{"formula": "unterminated amorphous Al₂O₃", "case": "recoil ejection of Al from the surface, outward normal impulse on the aluminum atom, bound to the surface via 4 oxygen neighbors and recessed 1.23 Å from the highest atom, recoil energy 19.55 eV, one trajectory in a 1.11 nm² cell at 0 K", "xc": "r2SCAN molecular dynamics", "remark": "a learned potential made the glass", "Al kinetic energy perpendicular to the surface at 4.62 fs [eV]": 18.00, "Al kinetic energy perpendicular to the surface at 9.54 fs [eV]": 15.10, "Al kinetic energy perpendicular to the surface at 14.04 fs [eV]": 12.39, "Al kinetic energy perpendicular to the surface at 20.08 fs [eV]": 9.33, "Al kinetic energy perpendicular to the surface at 27.04 fs [eV]": 7.37, "Al kinetic energy perpendicular to the surface at 33.41 fs [eV]": 6.31}